a calculation of effective masses (r2SCAN on HSE06's structure, without spin-orbit coupling) gives TaSbO4 (space group C2/c) an averaged hole mass from the r2SCAN meta-GGA of 0.68 m_0, a DOS effective mass of electrons mde of 0.88 m_0, an effective electron mass mn* in the direction of lowest mass of 0.34 m_0, an effective electron mass mn* in the direction of largest mass of 6.30 m_0, an interband spacing to the next-higher band at the electron band edge of 0.82 eV and a valence-band DOS effective mass of 0.93 m_0.

a calculation of effective masses (r2SCAN on HSE06's structure, without spin-orbit coupling) predicts that calcite-type GaBO₃ (space group R3̄c) has an averaged hole mass from the r2SCAN meta-GGA of 2.38 m_0, a DOS effective mass of electrons mde of 0.66 m_0, an effective electron mass mn* in the direction of lowest mass of 0.46 m_0, an effective electron mass mn* in the direction of largest mass of 1.47 m_0, an interband spacing to the next-higher band at the electron band edge of 2.31 eV and a valence-band DOS effective mass of 10.46 m_0.

a calculation of effective masses (r2SCAN on HSE06's structure, without spin-orbit coupling) predicts that ZnAl₂O₄ spinel (space group Fd3̄m) has an averaged hole mass from the r2SCAN meta-GGA of 1.84 m_0, a DOS effective mass of electrons mde of 0.37 m_0, an effective electron mass mn* in the direction of lowest mass of 0.38 m_0, an effective electron mass mn* in the direction of largest mass of 0.38 m_0, an interband spacing to the next-higher band at the electron band edge of 3.42 eV and a valence-band DOS effective mass of 7.91 m_0.

a calculation of effective masses (r2SCAN on HSE06's structure, without spin-orbit coupling) predicts that TiSnO₃ (space group R3̄) has an averaged hole mass from the r2SCAN meta-GGA of 0.59 m_0, a DOS effective mass of electrons mde of 5.99 m_0, an effective electron mass mn* in the direction of lowest mass of 1.72 m_0, an effective electron mass mn* in the direction of largest mass of 1.83 m_0, an interband spacing to the next-higher band at the electron band edge of 0.32 eV and a valence-band DOS effective mass of 0.59 m_0.